Computed values

According to HSE06, an Ir-for-Sn substitution (Ir_Sn) in tetragonal rutile tin dioxide (charge +2, spin 1/2, about D2h symmetry, nucleus: Sn with 6 O at 2.04 to 2.16 Å, 3.75 Å from the atom with the most spin, mean of 4 alike) (remark: the isotropic part lacks core polarization) has an isotropic ¹¹⁹Sn hyperfine coupling constant A_iso of 19.6 MHz and an anisotropic ¹¹⁹Sn hyperfine coupling constant b (A∥ = a + 2b) of 0.65 MHz.